First-principles data

When an unsupported (-111) nanosheet comprising 6 cationic layers of m-HfO2 (P21/c) (bare, doped with 1 Si for Hf per 44 Å² cell, dopants in the second cation layer) is calculated with PBEsol on r2SCAN+rVV10 geometries (remark: the same calculation in r2SCAN+rVV10 missed its lab check), the segregation energy relative to the film center (negative = favorable) is -0.051 eV per Si.